Computed values

Within r2SCAN meta-GGA, the Si dangling bond with one O and two C back-bonds close to the interface between a SiO2 overlayer and 3C-SiC(001) (0.8 Å into the 3C-SiC from interface 2) (remark: one site in one model; the same calculation in HSE06 failed its lab check) is found to have an effective electron correlation energy, U_eff, of the defect in charge state 0 of 1.14 eV.